Computed values

Ti2P5O16 (space group P2/c) | r2SCAN (remark: the magnetic order is undecided) | largest atomic moment 0.37 μB | magnetisation 0.04 T | lead of parallel spins over the best other order 0.0 meV per magnetic atom
BaCu2GeS4 (space group P3121) | HSEsol | energy of formation -1.00 eV/atom
PbTb4Te3 (space group Pm-3m) | r²SCAN+rVV10 | volume 29.4 Å³/atom
BaAu2Se2 (space group I41/amd) | r2SCAN | density 7.66 g/cm³ | energy above competing phases -10 meV/atom | cohesive energy 3.81 eV/atom
NiAs-type nickel monotelluride (space group P63/mmc) | r2SCAN (remark: the magnetic order is undecided) | net moment 0.00 μB/atom
LaGaSe2 (space group Pmc21) | HSE06+D3 | calculated least direct gap 1.55 eV | calculated band gap with spin-orbit coupling 0.76 eV | density 6.49 g/cm³ | energy above competing phases -1 meV/atom
CaBeO2 (space group P3121) | an optimally tuned hybrid (PBE-based) | calculated excess of the least direct gap over the band gap, by the optimally tuned hybrid 0.20 eV | tuned share of exact exchange at short range 32.3 % | spread of the Wannier function that it's tuned on 1.03 Å²
HfNiRh2 (space group P4/mmm) | r2SCAN | energy of formation -0.72 eV/atom
Fe4Co5 (space group I4/mmm) | r2SCAN | elongation of the equilibrium shape 1.03 | flatness of the equilibrium shape 1 | mean surface energy of the equilibrium shape 2.65 J/m² | formation energy of a 5 nm particle 0.092 eV per atom | sphericity of the equilibrium shape 0.95
NaIn7Te4Se16 (space group I-4) | r²SCAN+rVV10 | volume 28.3 Å³/atom
WRu3Si2 (space group P4/mmm) | r2SCAN | volume 13.1 Å³/atom
AgCoS2 (space group I-42d) | r2SCAN | energy of formation -0.27 eV/atom